Calculated properties

When cubic BaSrNb2O6 [Fm-3m, #225] is calculated with DFT-r2SCAN (remark: doubtful: it includes the strain energy of another functional's geometry), the E_mix (ref. SrNbO3 and BaNbO3, both Pm-3m) is 4.476 meV/atom.